First-principles data

gaseous Te(SiH3), name: (silyl)tellurium
functional: ωB97M-V//ωB97X-D3(BJ)
energy of the optimised cation relative to the vertically ionised molecule: -0.18 eV
E(anion, optimized) − E(anion, neutral geometry): -0.11 eV

gaseous SiH2(CF3), name: dihydrido(trifluoromethyl)silicon
functional: ωB97M-V//ωB97X-D3(BJ)
cation relaxation energy (E_rearranged − E_neutral geometry): -2.82 eV
E(anion, optimized) − E(anion, neutral geometry): -0.63 eV

gaseous SnF4(NH3), name: amminetetrafluorotin
functional: ωB97M-V//ωB97X-D3(BJ)
energy change of the cation on relaxation from the neutral geometry (cation consists of weakly bound fragments): -2.42 eV
E(anion, optimized) − E(anion, neutral geometry): -1.01 eV

gaseous P(SiH3)3, name: tris(silyl)phosphine
functional: ωB97M-V//ωB97X-D3(BJ)
energy of the optimised cation relative to the vertically ionised molecule: -1.13 eV

gaseous InHF, name: fluorohydridoindium
functional: ωB97M-V//ωB97X-D3(BJ)
energy of the optimised cation relative to the vertically ionised molecule: -1.15 eV
E(anion, optimized) − E(anion, neutral geometry): -0.35 eV

gaseous Ti(NMe2)(OH), name: (dimethylamido)(hydroxo)titanium
functional: ωB97M-V//ωB97X-D3(BJ)
energy of the optimised cation relative to the vertically ionised molecule: -0.18 eV
E(anion, optimized) − E(anion, neutral geometry): -0.09 eV

gaseous TiCpF2, name: (cyclopentadienyl)difluorotitanium
functional: ωB97M-V//ωB97X-D3(BJ)
energy of the optimised cation relative to the vertically ionised molecule: -0.16 eV

gaseous FeCpH(CO), name: carbonyl(cyclopentadienyl)hydridoiron
functional: ωB97M-V//ωB97X-D3(BJ)
cation relaxation energy (E_rearranged − E_neutral geometry): -1.04 eV
E(anion, optimized) − E(anion, neutral geometry): -0.14 eV

gaseous Si(OH)(OtBu)2, name: bis(tert-butoxo)(hydroxo)silicon
functional: ωB97M-V//ωB97X-D3(BJ)
energy of the optimised cation relative to the vertically ionised molecule: -1.57 eV
E(anion, optimized) − E(anion, neutral geometry): -0.93 eV

gaseous Si(OH)(OtBu)3, name: tris(tert-butoxy)(hydroxy)silane
functional: ωB97M-V//ωB97X-D3(BJ)
energy of the optimised cation relative to the vertically ionised molecule: -0.67 eV

gaseous NbO2F, name: fluorodioxoniobium
functional: ωB97M-V//ωB97X-D3(BJ)
energy of the optimised cation relative to the vertically ionised molecule: -0.38 eV
E(anion, optimized) − E(anion, neutral geometry): -0.14 eV

gaseous MgEt2, name: diethylmagnesium
functional: ωB97M-V//ωB97X-D3(BJ)
energy of the optimised cation relative to the vertically ionised molecule: -0.41 eV

gaseous SnMe(NMe2)3, name: tris(dimethylamido)(methyl)tin
functional: ωB97M-V//ωB97X-D3(BJ)
energy of the optimised cation relative to the vertically ionised molecule: -0.49 eV

gaseous CHCl2Br, name: bromodichloromethane
functional: ωB97M-V//ωB97X-D3(BJ)
energy of the optimised cation relative to the vertically ionised molecule: -0.32 eV

gaseous ZnMe(CF3), name: methyl(trifluoromethyl)zinc
functional: ωB97M-V//ωB97X-D3(BJ)
energy of the optimised cation relative to the vertically ionised molecule: -0.72 eV

gaseous GeH2Et2, name: diethylgermane
functional: ωB97M-V//ωB97X-D3(BJ)
energy of the optimised cation relative to the vertically ionised molecule: -0.87 eV

gaseous Hf(iPr)(OMe)3, name: isopropyltrimethoxohafnium
functional: ωB97M-V//ωB97X-D3(BJ)
energy of the optimised cation relative to the vertically ionised molecule: -0.83 eV

gaseous SbO2, name: antimony dioxide
functional: ωB97M-V//ωB97X-D3(BJ)
remark: a ground state's spin is unsure
energy of the optimised cation relative to the vertically ionised molecule: -0.27 eV

gaseous MgHEt, name: ethylhydridomagnesium
functional: ωB97M-V//ωB97X-D3(BJ)
energy of the optimised cation relative to the vertically ionised molecule: -0.57 eV

gaseous MoF3Cl3, name: trichlorotrifluoromolybdenum
functional: ωB97M-V//ωB97X-D3(BJ)
energy of the optimised cation relative to the vertically ionised molecule: -1.11 eV
E(anion, optimized) − E(anion, neutral geometry): -0.31 eV

gaseous SnMe3(OSiMe3), name: trimethyl(trimethylsiloxo)tin
functional: ωB97M-V//ωB97X-D3(BJ)
energy of the optimised cation relative to the vertically ionised molecule: -0.66 eV

gaseous InClI, name: chloroiodoindium
functional: ωB97M-V//ωB97X-D3(BJ)
energy of the optimised cation relative to the vertically ionised molecule: -0.92 eV
E(anion, optimized) − E(anion, neutral geometry): -0.64 eV

gaseous CS2, name: carbon disulfide
functional: ωB97M-V//ωB97X-D3(BJ)
energy of the optimised cation relative to the vertically ionised molecule: 0.00 eV

gaseous Ti(OiPr), name: isopropoxotitanium
functional: ωB97M-V//ωB97X-D3(BJ)
remark: a ground state's spin is unsure
energy of the optimised cation relative to the vertically ionised molecule: -0.24 eV
E(anion, optimized) − E(anion, neutral geometry): -0.05 eV